Calculated properties

With r2SCAN+D3(BJ)-ATM, we obtain for α-CF4 in C2/c a theoretical bandgap of 10.46 eV. Calculations on CaInBr3 in R3m with GW (G₀W₀@r2SCAN) yield a theoretical bandgap of 5.74 eV. Calculations on CrNi5C2N2 in Cm with MS-B86bl yield a N(E) within ~0.2 eV of EF of 0.539 states/eV per atom. With HSE, we obtain for LiGaSnSe4 in I-4 a theoretical bandgap of 2.47 eV. With r²SCAN, we obtain for Mg6SiGe3 in No. 74 a N(E) within ~0.4 eV of EF of 0.274 states/eV per atom and an energy relative to the Amm2 ordering of 0.343 meV/atom. With HSE, we obtain for Lu2AsBi in No. 129 a lowest q = 0 optical phonon frequency ν_opt (minus sign if imaginary) of -32.26 cm⁻¹. Calculations on MgZnSc4Se8 in F-43m with r²SCAN yield a theoretical bandgap of 0.96 eV. With PBEsol+DMFT, we obtain for PtCr in No. 51 ((001)-plane biaxial strain: -2%) a maximum long-time d-shell magnetic moment in the paramagnetic phase of 3.182 μ_B and a max. instantaneous d moment of 3.523 μ_B.